DFT results

Crystal & Symmetry & Functional & Remark & Result \\
\hline
ordered Cs3Au2Br0.5Cl0.5 & I4/mmm & WC & - & harmonic average of the effective mass of holes over crystal directions 0.387 m_e \\
InPO4 & I-4 & DFT (PBEsol) & doubtful & harmonic average of the effective mass of holes over crystal directions 4.134 m_e \\
Ca2ZrO4 & Pbam & DFT-LDA & - & harmonic average of the effective mass of holes over crystal directions 1.614 m_e \\
BiSb3S4Te2 & Cm & rVV10 & doubtful & harmonic average of the effective mass of holes over crystal directions 0.487 m_e \\
Ti2SnO6 & P-31m & DFT (PBEsol) & - & harmonic average of the effective mass of holes over crystal directions 1.301 m_e; Hill shear modulus 111.1 GPa; isotropic Young's modulus in the Voigt–Reuss–Hill (VRH) scheme 283.3 GPa; elastic stiffness constant C11 381.4 GPa; elastic stiffness constant C12 149.0 GPa \\
Sr2CaBN3 & P4/mmm & HLE17 & doubtful & harmonic average of the effective mass of holes over crystal directions 0.761 m_e \\
Ca2SbI & R-3m & DFT (PBEsol) & - & harmonic average of the effective mass of holes over crystal directions 0.455 m_e; Hill shear modulus 16.15 GPa; isotropic Young's modulus in the Voigt–Reuss–Hill (VRH) scheme 40.62 GPa; elastic stiffness constant C11 54.37 GPa; elastic stiffness constant C12 18.49 GPa \\
Be2Si2N3Sb & C2 & DFT (PBEsol) & - & harmonic average of the effective mass of holes over crystal directions 0.658 m_e; Hill shear modulus 54.68 GPa; isotropic Young's modulus in the Voigt–Reuss–Hill (VRH) scheme 136.8 GPa; Poisson's ratio from the Hill-averaged bulk and shear moduli 0.251; longitudinal sound velocity vl (polycrystalline) 6.743 km/s \\
Sr2CuAgF8 & Fmmm & DFT (r2SCAN) & doubtful & harmonic average of the effective mass of holes over crystal directions 2.508 m_e \\
GaBrI2 & C2/m & OFR2 & doubtful & harmonic average of the effective mass of holes over crystal directions 1.868 m_e \\
ordered Rb0.6K0.4I & Immm & r2SCAN+D3(BJ)-ATM & - & harmonic average of the effective mass of holes over crystal directions 1.190 m_e \\
AgAl3P2Se2 & P-4m2 & r2SCAN+D3(BJ) & doubtful & harmonic average of the effective mass of holes over crystal directions 0.585 m_e \\
InSnS3 & P-31m & r2SCAN+D3(BJ) & - & harmonic average of the effective mass of holes over crystal directions 1.556 m_e \\
Bi2STeCl2 & P3m1 & rVV10 & - & harmonic average of the effective mass of holes over crystal directions 1.248 m_e; Hill shear modulus 12.97 GPa; isotropic Young's modulus in the Voigt–Reuss–Hill (VRH) scheme 33.49 GPa; elastic stiffness constant C11 56.53 GPa; elastic stiffness constant C12 23.22 GPa \\
Cd4HgZnS6 & P3m1 & DFT (PBEsol) & - & harmonic average of the effective mass of holes over crystal directions 0.293 m_e; Hill shear modulus 18.26 GPa; isotropic Young's modulus in the Voigt–Reuss–Hill (VRH) scheme 49.93 GPa; elastic stiffness constant C11 85.55 GPa; elastic stiffness constant C12 51.22 GPa \\
K2ScBiTe4 & P2/m & DFT-LDA & doubtful & harmonic average of the effective mass of holes over crystal directions 0.358 m_e \\